DFT results

Compound & Space group & System & Theory & Remark & Result \\
\hline
Ga$_{2}$O$_{3}$ (amorphous) & - & Ga atom (bonded to 4 O; 3.67 Å from the defect) at an O vacancy (charge +2; the missing O was bonded to 3 Ga; nearest metals Ga at 2.1 Å, Ga at 2.1 Å, Ga at 2.2 Å, Ga at 3.1 Å and Ga at 3.1 Å) & HSE06 on r²SCAN geometries & such values missed their lab check; a learned potential made the glass & ⁷¹Ga quadrupole coupling constant (C_Q) -25.7 MHz \\
SiH$_{4}$ adsorbed on a PtSi(011) slab (axes b < a < c), Si-terminated and precovered with 15.8 Si per nm² & - & periodic surface cell of 1.58 square nanometres & rev-vdW-DF2 & the search may have missed a lower arrangement of the layer & maximum Si-H bond length within the adsorbate 1.50 Å \\
In$_{2}$O$_{3}$:Mo (Ia-3, [Mo] = 9.5×10²⁰ cm⁻³, 3.12% of In sites) & - & ordered neutral dopants, site CN = 6 (O neighbors), undoped-host lattice (r2SCAN), site sym. -3, w/o SOC & HSE06 on r²SCAN geometries & not checked against measurements; another form is close in energy, and other methods may prefer it & magnetic moment per impurity atom 3 μ_B; Mo magnetic moment 2.53 μ_B; magnetic moment on the nearest neighbors of Mo 0.01 μ_B \\
Al$_{2}$O$_{3}$ on a 4H-SiC(0001) substrate & - & O vacancy (charge +2; 2.1 Å into the amorphous Al2O3 from the interface at the C face (000-1) of 4H-SiC; nearest its centre are Al at 1.7 Å, O at 1.9 Å and Al at 2.0 Å) in a stack & PBEsol on HSE06 geometries & atoms' shifts narrowly missed their lab check; one small model of the interface; includes a wider rearrangement of the stack & initial-state O 1s binding energy shift due to the defect, for a single atom 2.6 Å from the defect centre 0.79 eV; initial-state Al 2p binding energy shift due to the defect, for a single atom 2.6 Å from the defect centre 0.85 eV; initial-state O 1s binding energy shift due to the defect, for a single atom 2.9 Å from the defect centre 1.36 eV; initial-state Al 2p binding energy shift due to the defect, for a single atom 2.9 Å from the defect centre 0.22 eV; initial-state O 1s binding energy shift due to the defect, for a single atom 3.0 Å from the defect centre 0.57 eV; initial-state C 1s binding energy shift due to the defect, for a single atom 3.1 Å from the defect centre 1.02 eV \\
H at an interstitial site in amorphous Ga-Sn oxide (Ga:Sn = 1:1 at. ratio) & - & - & HISS & a learned potential made the glass; not checked against measurements & site-to-site standard deviation of the charge transition level ε(+1/-1) with the -1 state restricted to the hydride 0.25 eV \\
the aqueous cleavage of the Al-N bond of AlCl2(H2O)-NH2 (a cluster model of AlN) by HBr & - & 3 further explicit waters, etchant at 1 mol/L, its parts already together, a path on which the metal first binds the new group & LC-ωPBE-D3(BJ)/SMD//B3LYP-D4 & this method missed its lab check; the change with temperature is unreliable; the metal has fewer neighbors than in many solids, so may react far more easily than its film; the metal may hold too few waters; ωB97M-V's barriers on metals are below measured ones & log10(k$_{Eyring}$/s⁻¹) per bond at 80 °C with 1 mol/L pre-associated etchant -0.9 \\
amorphous In-Zn oxide (In:Zn = 5:1) & - & O atom (neighbours Zn at 2.00 Å (which has 5 O), Zn at 2.02 Å (4 O), Zn at 2.16 Å (5 O), In at 2.18 Å (5 O); 2.75 Å from the defect) at an O vacancy (charge 0; the missing O was bonded to 3 In; nearest metals In at 1.8 Å, In at 1.9 Å, In at 2.2 Å, Zn at 3.4 Å and Zn at 3.5 Å) & HSE06 on r²SCAN geometries & such values missed their lab check; a learned potential made the glass; it may ionize in a larger cell; includes a lasting rearrangement of the glass; the sign means little, as η is near 1 & C_Q(¹⁷O) -2.27 MHz; EFG asymmetry parameter η 0.84 \\
vapor-phase ligand metathesis of HfF$_{4}$ with SiCl(CH$_{3}$)$_{3}$ giving HfClF$_{3}$ and SiF(CH$_{3}$)$_{3}$ & - & - & ωB97X-D3(BJ) & - & reaction entropy ΔS$_{r}$ (298 K, 1 bar) 12.7 J/(mol K); ΔZPVE from reactants to products 0.2 kJ mol⁻¹ \\
a free-standing (111) film of 10 cation layers cut from polar orthorhombic (Pca21) HfO2 & - & polar axis c, with 1 × (OH⁻ added on the positive face and H⁺ added on the negative face) per 45 Å² cell & one-shot HSE06 on r²SCAN+rVV10 orbitals and geometries & this method missed its lab check; sensitive to the arrangement of H; the k-mesh can miss a band edge & ionization energy (IE) from the bulk VBM at the face with positive polarization charge 7.95 eV; IE from the bulk valence band edge (P⁻ face) 7.10 eV \\
RuSi & Pm$\bar{3}$m & Fe interstitial defect & r2SCAN meta-GGA & - & q$_{Bader}$(Fe) -0.81 e; magnetic moment on the Fe atom 0 μ_B; trace of the relaxation volume tensor 20.2 Å³; nearest Fe–Si separation 2.05 Å; nearest Fe–Ru separation 2.08 Å \\
Mo3Al & Pm-3n & Pt on Mo's site, rich limits set by the pure elements or spontaneous vacancies, ignoring other compounds & optB86b-vdW on r²SCAN geometries & not checked against measurements & solution energy of Pt under Mo-rich conditions, relative to bulk Pt 0.32 eV; solution energy of Pt under Al-rich conditions, relative to bulk Pt 0.02 eV \\
homogeneous gas reaction SiH$_{2}$I$_{2}$ + SiCl$_{3}$ → SiH$_{2}$I + SiCl$_{3}$I (abstraction route) & - & - & ωB97X-D3(BJ) & - & Δ‡S at 298 K and 1 bar (doublet PES, referenced to separated reactants) -150.2 J/(mol K); ZPE(TS) − ΣZPE(isolated reactants) for the doublet path -1.8 kJ mol⁻¹ \\
zinc blende GaSb & F$\bar{4}$3m & H interstitial defect adjacent to a Zn substitutional on Ga, charge 0, C3v symmetry, local vibrational mode: the highest of 2, mainly a stretch of Sb-H & RPBE at r²SCAN's lattice & rough, as the stretch pulls hard on its neighbours & harmonic mode frequency ω (64-site supercell, Brillouin zone sampled at one point) 1776 cm⁻¹ \\
second transition state in the aqueous cleavage of the Si-H bond of Si-H at a corner of a ten-atom cage cut from silicon and capped with H, as on a (111) face (a cluster model of silicon) by NH2O⁻ & - & 3 further explicit waters, etchant at 1 mol/L, associative path; at this point: Si-H breaks & ωB97M-V/SMD//B3LYP-D4 & - & Wiberg index of the scissile Si–H bond to the leaving group 0.10; IAO atomic charge at the Si centre 0.50 e; q$_{IAO}$(leaving H) -0.56 e \\
reaction Sc(Me-amd)3(g) + 13/2 Si2Cl6(g) → ScSi(s) + 12 SiCl2(g) + 3 C2H2(g) + 6 HCN(g) + 15 HCl(g) & - & Me-amd: N,N'-dimethylacetamidinate & ωB97M(2) with measured sublimation enthalpies and rev-vdW-DF2's formation energy of the solid & the same calculation in ωB97M-V missed its lab check & ΔH$_{r}$ at 298 K 46.83 eV \\
HfSSe/HfS$_{2}$ van der Waals bilayer in AbC BcA stacking, upper HfSSe layer with S facing HfS$_{2}$, Se facing vacuum and Hf in between & - & stacking listed bottom to top, anions in uppercase, layers strained to a common in-plane lattice constant & rev-vdW-DF2 & not checked against measurements & electrostatic potential step Δφ across the slab (vacuum above minus below) -5.4 mV; interlayer shear mode of rigid layers 9.5 cm⁻¹; rigid-layer breathing mode frequency 29.3 cm⁻¹ \\